With r²SCAN+rVV10, we obtain for atomic H adsorbed on chlorinated α-Al2O3(0001), with 5.1 terminal Cl and 5.1 bridging OH per nm² (coverage 0.73 per nm²) (remark: not checked against measurements) an adsorption energy (negative if bound) of -0.22 eV and an E(adsorbate/surface) − E(surface) − ½E(H2) of 2.11 eV.
With HSE06, we obtain for a B_Si-C_i pair in c-Si (in its lowest form at each charge) (remark: a charge isn't stable at this strain) an ε(0/-1) − E_VBM at -2% (001) biaxial strain, lowest-energy orientation of 0.914 eV, an ε(0/-1) − E_VBM at +2% (001) biaxial strain, lowest-energy orientation of 0.862 eV and an ε(0/-1) − E_VBM for the lowest-energy orientation under [110] uniaxial stress at +1% strain of 1.059 eV.